Computed values

We ran rev-vdW-DF2 on CH3N_ads on rhodium (111) and found that its d(N_ads–Rh_surf), shortest is 1.98 Å, its r(C–H) within the adsorbate is 1.10 Å and its r(C–N) within the adsorbate is 1.45 Å.